Simulation summary

1. SiH3SiH2SiH2 adsorbed on Ru/Si-terminated CsCl-type RuSi(110) precovered with 2.1 tmm per nm², 0.97 nm² cell, tmm: trimethylenemethane: rev-vdW-DF2 (remark: this method missed its lab check on clean surfaces; the surface itself rearranges; an adsorbate has partly split) formation energy relative to SiH4(g) and H2(g) -3.35 eV, coverage-induced change in adsorption energy from the clean surface (positive if weaker) -0.02 eV